Calculated properties

| Crystal | Symmetry | Method | r2SCAN+U energy of the lowest unoccupied 4f state [eV] | Highest filled 4f level in r2SCAN+U [eV] |
|---|---|---|---|---|
| Eu₂(CN₂)F₂ | P3̄m1 | r²SCAN+U, with Eu²⁺ and U = 5 eV | 12.4 | 1.7 |
| EuMnSbF | P4/nmm | r²SCAN+U, with Eu²⁺ and U = 5 eV | 9.6 | -1.2 |
| EuSeO3 | Pmn21 | r²SCAN+U, with Eu²⁺ and U = 5 eV | 12.7 | 2.3 |
| Eu₂(PO₄)Cl | R3m | r²SCAN+U, with Eu²⁺ and U = 5 eV | 12.6 | 2.1 |